DFT results

Within r2SCAN meta-GGA, the (0 0 1) face of Ag4Cu (C2/m, No. 12) (thickness t = 11.4 Å) is found to have an E_surf of 1.08 J m⁻².
Within mBEEF, Ga6P5Sb (Cm) (remark: doubtful) is found to have an electron effective mass of 0.28 m₀.
N replacing O (site 2 of 3) in AlFeLi2O4 (Pmn2_1, No. 31) (1 out of 16) was studied in HSE06 hybrid DFT, where its computed largest E_g near the Fermi energy equals 2.357 eV, its computed energy gap between occupied and unoccupied states equals 2.357 eV, its total spin moment m_s of the cell equals 19 Bohr magnetons and its largest local spin magnetic moment μ_spin equals 4.131 Bohr magnetons.
Within DFT-LDA, the (1 1 0) face of AgAlScZn (F-43m, No. 216) (thickness t = 6.8 Å) is found to have a work function Φ of 4.33 eV.
Within r2SCAN meta-GGA, the (0 1 0) face of Br2Li5N (Immm, No. 71) (thickness t = 12.0 Å) is found to have a computed E_g of 1.64 eV.
Within HSE06 hybrid DFT, Ge6S4SeSn2Te3 (Cm, No. 8) is found to have a computed E_g of 0.37 eV.
Within DFT (PBEsol), the (0 0 1) face of anti-PbCl2-type Cs2S (thickness t = 15.4 Å) is found to have an electron affinity of 1.00 eV.
Within BEEF-vdW, the (0 0 1) face of Se4Ti5 (I4/m, No. 87) (thickness t = 5.1 Å) (remark: doubtful: it includes the strain energy of another functional's geometry) is found to have an E_surf of 1.21 J m⁻².